When KPH₂S₄ in Fdd2, #43 is calculated with r2SCAN+rVV10, the magnetization M is 0.00 μB/atom.